{"formula": "C-type lanthanum oxide", "case": "Agᵢ defect", "xc": "r2SCAN with HSE06 band edges", "remark": "a lower state may be missing; the carriers may be the host's own; such peaks were too low in GaN", "luminescence band maximum for radiative capture of a hole by the defect with charge -1 [eV]": 2.85}
{"formula": "YAl₃N₄", "sg": "Cm, No. 8", "case": "Ce_Al defect, an ordered alloy, on the 2a site with 4 N neighbours at a mean 1.96 Å", "xc": "r2SCAN with HSE06 band edges", "remark": "such peaks were too low in GaN; not checked against measurements", "luminescence band maximum for radiative capture of a hole by the defect with charge 0 [eV]": 1.42}
{"formula": "Aurivillius-phase SrBi2Ta2O9", "sg": "Cmc21", "case": "Ir on Ta's site", "xc": "r2SCAN with HSE06 band edges", "remark": "such peaks were too low in GaN", "luminescence band maximum for radiative capture of a hole by the defect with charge -1 [eV]": 1.36}
{"formula": "GaAlSb₂", "sg": "P4̄m2, No. 115", "case": "Re_Ga defect, an ordered alloy", "xc": "r2SCAN+rVV10 with HSE06 band edges", "remark": "such peaks were too low in GaN", "emission peak energy for radiative electron capture in charge state +1 [eV]": 0.80}